When the point defect Na_Si in β-Si3N4 (charge state -3) is calculated with r²SCAN, the Na displacement from the ideal lattice site is 0.15 Å.
We ran HSE06 on r2SCAN geometries on an In atom (with a share of the trapped electrons; neighbours O at 2.32, 2.37 and 2.51 Å; nearest metal Zn at 3.05 Å; 3.56 Å from the defect) at interstitial H (charge -1; as a hydroxyl; nearest metals Ga at 2.4 Å, In at 2.6 Å, Ga at 2.7 Å, Zn at 2.8 Å and In at 3.3 Å) in a-InGaZnO4 (remark: such values missed their lab check, which had only other elements; a learned potential made the glass; it may ionize in a larger cell; metals trap two of the electrons, and in HSE06 such forms are almost never as stable as charge +1) and found that its QCC C_Q for In-115 is 236 MHz and its EFG asymmetry parameter η is 0.81.
We ran rev-vdW-DF2 on a 3-layer stack of WSi2N4 in AbBcBbA CaAbAaC AcCbCcA stacking (stacking notation starts at the bottom, capitals mark anions) (remark: not checked against measurements) and found that its absolute VBM position (referenced to the vacuum above) is -5.295 eV and its conduction band minimum relative to the top vacuum level is -3.415 eV.
When the gas-phase reaction Zr(NHiPr)(NMe2)3 → ZrH(NMe2)3 + HN=CMe2 is calculated with PBE0-D3(BJ) (remark: not checked against measurements), the ΔH_298K for the reaction is 178.6 kJ mol⁻¹ and the entropy of reaction, ΔS_rxn (T = 298 K, P = 1 bar) is 174 J/(mol K).